Cu2CdSnSeTe3 (Aem2) by MACE-MPA-0 (machine-learned potential) -> arithmetic mean of the Voigt and Reuss shear moduli 15.36 GPa, Young's modulus E in the Hill approximation 41.09 GPa, max. Γ phonon freq. (computed cell) 189.9 cm⁻¹, configurational energy (Cm ordering taken as zero) 3.974 meV atom⁻¹, Hill-averaged Poisson ratio 0.338, aggregate compressional wave velocity VP 3.312 km/s
CsCuZnSe2 (Cmme) by MACE-MPA-0 (machine-learned potential) -> arithmetic mean of the Voigt and Reuss shear moduli 8.91 GPa, Young's modulus E in the Hill approximation 22.80 GPa, Hill-averaged Poisson ratio 0.280, aggregate compressional wave velocity VP 2.489 km/s, polycrystalline shear wave velocity 1.376 km/s, Debye temperature from elastic wave velocities 147.5 K
Ca2 Ga1 Ni3 (R-3m) by SevenNet-l3i5 (machine-learned potential) -> arithmetic mean of the Voigt and Reuss shear moduli 37.36 GPa, Young's modulus E in the Hill approximation 98.03 GPa, single-crystal elastic constant C11 139.1 GPa, single-crystal elastic constant C12 56.83 GPa, single-crystal elastic constant C13 60.25 GPa, single-crystal elastic constant C33 149.3 GPa
Ca1 In2 Se4 (P-42m) by r²SCAN -> arithmetic mean of the Voigt and Reuss shear moduli 6.73 GPa, Young's modulus E in the Hill approximation 18.72 GPa, single-crystal elastic constant C11 38.07 GPa, single-crystal elastic constant C12 34.75 GPa, single-crystal elastic constant C13 19.53 GPa
Cd2 S3 Sn1 (P-3m1) by BEEF-vdW -> arithmetic mean of the Voigt and Reuss shear moduli 27.15 GPa, Young's modulus E in the Hill approximation 71.00 GPa, single-crystal elastic constant C11 97.77 GPa, single-crystal elastic constant C12 44.33 GPa, single-crystal elastic constant C13 43.84 GPa
Ga2 In1 Sb3 (Imm2) by PET-OMat-S (machine-learned potential) -> arithmetic mean of the Voigt and Reuss shear moduli 23.40 GPa, Young's modulus E in the Hill approximation 59.06 GPa, Hill-averaged Poisson ratio 0.262, calculated Vickers hardness (empirical relation) 3.533 GPa, aggregate compressional wave velocity VP 3.683 km/s, polycrystalline shear wave velocity 2.092 km/s
As2 Li3 Lu1 (P-3m1) by SevenNet-l3i5 (machine-learned potential) -> arithmetic mean of the Voigt and Reuss shear moduli 37.28 GPa, Young's modulus E in the Hill approximation 91.98 GPa, single-crystal elastic constant C11 116.8 GPa, single-crystal elastic constant C12 29.52 GPa, single-crystal elastic constant C13 29.64 GPa, single-crystal elastic constant C33 107.4 GPa
F1 H5 Rb2 Sn1 (I4mm) by AM05 -> arithmetic mean of the Voigt and Reuss shear moduli 6.63 GPa, Young's modulus E in the Hill approximation 17.16 GPa, single-crystal elastic constant C11 25.28 GPa, single-crystal elastic constant C12 11.57 GPa, single-crystal elastic constant C13 8.22 GPa